{"formula": "monoclinic CdZnAt4", "sg": "P2/m", "xc": "r2SCAN+rVV10", "remark": "doubtful: it includes the strain energy of another functional's geometry", "energy of mixing from CdAt2 and ZnAt2 in the P-3m1 structure [meV/atom]": 8.053}